First-principles data

formula; symmetry; functional; calculated band gap [eV]
In2Pd; Fm-3m; MVS; 0.0
Na5Ge2; R-3m; PBEsol; 0.0